B2Cu2S2SeTe [C2, No. 5] was studied in r2SCAN+SOC, where its average volume per atom equals 16.5 A^3/atom.